HISS run on Si vacancy with 4 added H atoms near the Si3N4/Si(001) interface, 3.8 angstroms inside the silicon from interface 1 (remark: one site in one model; the defect moves or rebonds away from this site; includes a wider rearrangement of the stack; the carrier is trapped on other atoms nearby; not checked against measurements) finished: E(products) − E(reactants) for passivation by atom exchange with molecular H2, with εF at silicon midgap = -3.23 eV
HISS run on normal Si–Si bond carrying 2 additional H atoms close to the interface of Si4O5N2 on Si(001), z = 0.1 Å into amorphous Si4O5N2, with z = 0 at interface 2 (remark: one site in one model; a lower state of another sort isn't counted; not checked against measurements) finished: E(products) − E(reactants) for passivation by atom exchange with molecular H2, with εF at silicon midgap = 0.52 eV